Calculated properties

| formula | system | method | remark | result |
|---|---|---|---|---|
| SnF<sub>3</sub>-OSi(OH)<sub>3</sub> + OH⁻ reaction in water (Sn–O bond breaking, Sn silicate cluster model) | 3 further explicit waters, etchant at 1 mol/L, hydrolysis | ωB97M-V/SMD//B3LYP-D4 | this method missed its lab check; the metal has fewer neighbors than in many solids, so may react far more easily than its film; the metal may hold too few waters; ωB97M-V's barriers on metals are below measured ones; forms with a further bridge, which can be much lower, were left out | largest free energy barrier at 25 °C measured from the reactants or any preceding minimum 53.1 kJ/mol; decadic logarithm of the Eyring–Polanyi rate per bond in s⁻¹ at 25 °C with etchant at 1 mol dm⁻³ 3.5 |
| Si-O cleavage by aqueous HF/HCl in a Si(OSiH<sub>3</sub>)<sub>2</sub>(OH)-OH cluster representing SiO<sub>2</sub> | 3 further explicit waters, etchant at 1 mol/L, its parts already together, an alternative to the lowest path found, associative path | PBE0-D3(BJ)/SMD//B3LYP-D4 | this method missed its lab check | largest free energy barrier at 25 °C measured from the reactants or any preceding minimum 66.8 kJ/mol |
| the aqueous cleavage of the W-N bond of WO2(OH)-NHWO2OH (a cluster model of the oxidised surface of a nitride of W) by H2O2 (keeping its O-O bond) | 3 further explicit waters, etchant at 1 mol/L, a path on which the metal first binds the new group | ωB97M-V/C-PCM//B3LYP-D4 | this method missed its lab check; the metal has fewer neighbors than in many solids, so may react far more easily than its film; the metal may hold too few waters; ωB97M-V's barriers on metals are below measured ones; forms with a further bridge, which can be much lower, were left out | Gibbs free energy barrier at 25 °C (largest rise from the reactants or any preceding minimum, including off-path minima) 35.1 kJ/mol; decadic logarithm of the Eyring–Polanyi rate per bond in s⁻¹ at 25 °C with etchant at 1 mol dm⁻³ 6.7 |
| aqueous cleavage of the Si-O bond of SiF3-OAl(OH)3⁻ (a cluster model of a silicate of Al) by water (helped by H3PO4) | 3 further explicit waters, etchant at 1 mol/L, associative path | ωB97M-V/SMD//B3LYP-D4 | this method missed its lab check; the vibrations don't confirm a saddle; the metal has fewer neighbors than in many solids, so may react far more easily than its film; the metal may hold too few waters; forms with a further bridge, which can be much lower, were left out | largest free energy barrier at 25 °C measured from the reactants or any preceding minimum 37.0 kJ/mol; decadic logarithm of the Eyring–Polanyi rate per bond in s⁻¹ at 25 °C with etchant at 1 mol dm⁻³ 6.3 |